DFT results

Task: estimate the HSE06 hybrid DFT result for Ga on Al's site next to Zn on Al's site in wurtzite AlN in P63mc (charge 0, spin 1/2, about Cs symmetry, nucleus: N with 3 Al at 1.90 Å and 1 Zn at 2.21 Å, with the most spin).
Answer: principal ¹⁴N hyperfine value (smallest in size) -11.0 MHz, principal ¹⁴N hyperfine value (middle in size) -11.0 MHz, principal ¹⁴N hyperfine value (largest in size) 76.4 MHz and core-polarization part of the isotropic ¹⁴N hyperfine coupling -29.1 MHz